| compound | symmetry | system | method | result |
|---|---|---|---|---|
| Ta2WMoC4 | Amm2 | - | PET-OMat-S (machine-learned potential) | softest optical mode frequency at q = 0 (negative if unstable) 143.9 cm^-1 |
| Ba2Au | P-3m1, #164 | strained +4.5% in shear between [11-20] and [0001] | hybrid DFT (HSE06) | softest optical mode frequency at q = 0 (negative if unstable) 55.78 cm^-1 |
| WNbC2 | R3m | - | hybrid DFT (HSE06) | softest optical mode frequency at q = 0 (negative if unstable) 165.1 cm^-1 |
| TiNiP | P6_3/mmc, #194 | - | PET-OMat-S (machine-learned potential) | softest optical mode frequency at q = 0 (negative if unstable) 132.9 cm^-1 |
| Ni2InAuSn2 | P-4m2 | - | HISS | softest optical mode frequency at q = 0 (negative if unstable) 72.87 cm^-1 |
| TiFeCoSi | F-43m | +1.5% biaxial strain in the (001) plane | DFT (r2SCAN) | softest optical mode frequency at q = 0 (negative if unstable) 239.9 cm^-1 |
| In3GaAl2As6 | P-4m2 | - | PET-OMAD-S+D3(BJ) (machine-learned potential) | softest optical mode frequency at q = 0 (negative if unstable) 39.29 cm^-1; orientation-averaged phonon thermal conductivity at 300 K 12.49 W/m·K; κL (⊥ c, 300 K) 13.99 W/m·K; κL,c(300 K) 9.482 W/m·K; isotropic average of the lattice thermal conductivity tensor at 300 K in the absence of isotopic disorder 12.52 W/m·K |
| TiPt2Ag | I4/mmm | - | DFT (r2SCAN) | softest optical mode frequency at q = 0 (negative if unstable) 116.8 cm^-1; 300 K lattice-scattering resistivity in the basal plane 14.94 μΩ cm; phonon contribution to the c-axis resistivity at 300 K 6.567 μΩ cm; electron-phonon coupling constant λ 0.177; electronic mean free path ℓ at 300 K 13.06 nm |